Computed values

ScRuSi (P-62m) | rMS-RPBEl | density of states within about 0.4 eV of the Fermi level: 0.281 states/eV per atom
MgVO3 (Cmcm) | mBJ (remark: doubtful) | calculated widest gap near the Fermi level: 3.317 eV
Zr2TiGa2 (C2/m, no. 12), Nb_Ti defect, 1 in 7 | r2SCAN | lattice constant a: 6.986 Å | lattice constant b: 8.377 Å | lattice constant c: 3.917 Å | mean distance from the doped site to its 4 nearest neighbours: 2.599 Å | change in volume per atom: 0.081 %
WPt5 (R32), (10-10) surface, 8.3 Å film | HSE06 | work function: 5.05 eV
Ti4Hf2Ir4Co2AlGa3 (Fmm2, no. 42) | PET-OMat-S (machine-learned potential) | volume: 15.3 Å³ per atom
SrMg5In2 (Immm, no. 71), Sn_In defect, 1 in 6 | PET-OMat-S (machine-learned potential) | substitution energy: -0.39 eV
copper germanide(311) (Pm-3m, no. 221), 4.4 Å film | PBEsol | density of states within about 0.2 eV of the Fermi level: 0.255 states/eV per atom
Hf4N (Cmmm, no. 65) | r2SCAN | density: 13.04 g/cm³ | mean distance to the nearest neighbour: 2.228 Å | lattice constant a: 7.478 Å | lattice constant b: 7.600 Å | lattice constant c: 3.261 Å | mean distance from Hf to its nearest neighbour: 2.230 Å